First-principles data

With DD-PBE0 on HSE06 geometries, we obtain for Al on Y's site in cubic Y2O3 [Ia-3] (charge +1, spin 1/2, on the Y site with 6 O at a mean 2.28 Å, about C1 symmetry, nucleus: Y with 6 O at 2.23 to 2.40 Å, 2.34 Å from the atom with the most spin) (remark: the isotropic part lacks core polarization) an isotropic ⁸⁹Y hyperfine coupling a of 5.44 MHz and an axial ⁸⁹Y hyperfine coupling b (A∥ = a + 2b) of -0.16 MHz.
With PBEsol, we obtain for the band of the O-H stretch of weakly hydrogen-bonded OH bonded to two Zr (one mode per cell) at the reacting site after the step O-H* + HfCl4 → O-HfCl3* + HCl on hydroxylated monoclinic ZrO2(-111), with 4.5 bridging OH per nm² (1.3 nm² cell) (remark: not checked against measurements; the product may have lower forms; rough, from few k-points) an infrared intensity (per cell, summed over both in-plane directions) of 67 km/mol.
Calculations on the Te–C complex (TeAs–CAs) in aluminum arsenide (AlAs) (ground-state structure at each charge state q) with r2SCAN (remark: not checked against measurements) yield a lowest principal value of the elastic dipole (positive if it expands the crystal) (charge 0) of -9.0 eV, a middle principal value of the elastic dipole (positive if it expands the crystal) (charge 0) of -8.9 eV and a highest principal value of the elastic dipole (positive if it expands the crystal) (charge 0) of -7.6 eV.
With LDA, we obtain for polar orthorhombic (Pca21) Hf0.5Zr0.5O2 with La on 6.25% of the cation sites, compensating vacancies on 1.56% of the O sites and uncompensated vacancies on 1.56% of the O sites (stress-free, one quasi-random Hf15Zr15La2O62 cell, uniform polarization reversal with the polar and spacer layers swapping roles) (remark: not checked against measurements) a switching barrier of 56.5 meV per formula unit, an energy of the reversed state relative to the start, with the dopants left in place of 37.4 meV per formula unit and a spontaneous polarization (half the charge switched along c) of 50.2 μC/cm².
Calculations on one impact of a neutral 50 eV Ar atom on CH3-passivated Si(111) surface with every top Si atom bonded to one CH3 (along the surface normal, aiming point 0.1 Å from the uppermost Si atom, trajectory missing H 2.3 Å above the top by 0.96 Å and H 2.3 Å above the top by 0.99 Å, 0 K slab, at the instant of maximum force on the projectile) with RPBE on r2SCAN geometries (remark: not checked against measurements; one trajectory, not a mean) yield a potential energy (relative to the slab at rest and the projectile far away) of 13.00 eV.
With DD-PBE0 on r2SCAN geometries, we obtain for an extra Y atom in amorphous Ta2O5 (charge +3, Fermi level at mid-gap, mean over cells' lowest sites) (remark: not checked against measurements; a learned potential made the glass) a solution energy (against a free Y atom) of -11.79 eV.
With rev-vdW-DF2//r2SCAN+rVV10, we obtain for the reaction SiH3CH3(g) + H* → SiH2CH3* + H2(g) (exchange with a surface group; the two bonds swap partners) at a surface Ge atom on H-passivated Ge(110) (1.36 nm² surface cell) (remark: not checked against measurements) an activation barrier (from the adsorbed state) of 2.13 eV, a transition-state energy (relative to the separated reactants) of 1.94 eV, a reverse barrier (from the adsorbed products) of 2.28 eV and an overall barrier (largest rise from any state to a later one, desorption included) of 2.13 eV.
Calculations on the reaction Cu(P(CH3)3)(acac)* → Cu(CH3C(O)CHC(CH2)O)(P(CH3)3)* + H* on Cu(111) (acac: acetylacetonate) with optB88-vdW//rev-vdW-DF2 (remark: the same calculation in rev-vdW-DF2 missed its lab check) yield an activation barrier from the adsorbed reactant of 1.19 eV and an energy of the transition state relative to the gas-phase reactant of -0.82 eV.
Calculations on the abstraction Al(C2H5)3(g) + H(g) → Al(CH3CH)(C2H5)2(g) + H2(g) with CCSD(T)//ωB97X-D3(BJ) yield a reaction enthalpy at 298 K of -48.8 kJ/mol.
With r2SCAN+rVV10//rev-vdW-DF2, we obtain for BH2OC(CF3)(CHC(CF3)(O))(ads) on Ir(100) (remark: the same calculation in rev-vdW-DF2 missed its lab check on binding energies; a lower, chelated state may have been missed; some starts fell apart, so it may be short-lived) a harmonic free energy of adsorption at 10 Pa (200 °C) of -1.14 eV, a harmonic free energy of adsorption at 10 Pa (300 °C) of -0.83 eV and a harmonic free energy of adsorption at 10 Pa (400 °C) of -0.53 eV.
Calculations on W migration by the vacancy mechanism in TiSi2 [Cmcm] (on Ti's site, paired with a vacancy of Ti, axes a < c < b) with RPBE on r2SCAN geometries (remark: the same calculation in r2SCAN missed its lab check; an upper bound) yield an activation energy of diffusion at a fixed vacancy concentration of 4.81 eV.
With RPBE//rev-vdW-DF2, we obtain for the reaction Hf(cyclo[CCHCHCHCH])Cp(NH)* → HfCp(NH)* + cyclo[CCHCHCHCH]* on Hf/N-terminated HfN(100) an activation barrier from the adsorbed reactant of 0.95 eV.
With harmonic transition-state theory on r2SCAN+rVV10//rev-vdW-DF2, we obtain for the reaction Al(N(CH3)2)3* → Al(N(CH3)2)2* + N(CH3)2* on Al/Ni-terminated NiAl(110) precovered with 2.4 acac per nm² (1.64 nm² cell, acac: acetylacetonate) (remark: the same calculation in rev-vdW-DF2 missed its lab check on clean surfaces' barriers; may be too fast, as any rise to the separated fragments isn't counted) a log10 of the forward rate constant in s⁻¹ (200 °C) of 4.2, a log10 of the forward rate constant in s⁻¹ (300 °C) of 5.7, a log10 of the forward rate constant in s⁻¹ (400 °C) of 6.8 and a log10 of the reaction probability per collision from the gas (300 °C, if the layer doesn't block it) of -7.5.
With rev-vdW-DF2, we obtain for the reaction HCOOH* → HCOO* + H* on Mo(321) precovered with 9.0 CO per nm² (1.11 nm² cell) (remark: this method missed its lab check on clean surfaces' barriers; the layer has a lower arrangement that the search missed; the search may have missed a lower arrangement of the layer) an energy of the transition state less that on the clean surface, both relative to the gas of 0.65 eV.
With PBEsol on HSE06 geometries, we obtain for an O vacancy (charge 0; 0.6 Å into the amorphous SiO2 from the SiO2/HfO2 interface nearest the channel's upper face; nearest its centre are Si at 1.5 Å, O at 2.2 Å and Hf at 2.3 Å) in a stack of film of HfO2 on SiO2-covered Si(110) (remark: atoms' shifts narrowly missed their lab check; one small model of the interface) an initial-state O 1s binding-energy shift caused by the defect (one atom 3.5 Å from the defect's centre) of 0.08 eV, an initial-state O 1s binding-energy shift caused by the defect (one atom 3.6 Å from the defect's centre) of -0.02 eV and an initial-state Si 2p binding-energy shift caused by the defect (one atom 3.7 Å from the defect's centre) of -0.17 eV.
With r2SCAN + harmonic transition-state theory, we obtain for an As dangling bond (backed by one Al, one Ga and one In) near the interface of Al2O3 on As-terminated In0.5Ga0.5As(001) (1.1 Å into the In0.5Ga0.5As from interface 1, the upper As-terminated (001) face of In0.5Ga0.5As against Al2O3, total charge 0, reaction: among the atoms of As-H + HF, a step that breaks As-H, Al-O and F-H and forms As-As, O-Al, O-Al, Al-O, Al-O and H-H) (remark: one path at one site in one model; a more direct path may be much lower; an end point may not be fully relaxed; may include a change elsewhere in the stack; only H's modes are counted, with one too many at the saddle; no tunnelling; not checked against measurements) a kinetic isotope effect on the reverse rate, hydrogen over deuterium (at 125 °C) of 2.0 and a kinetic isotope effect on the reverse rate, hydrogen over deuterium (at 400 °C) of 1.6.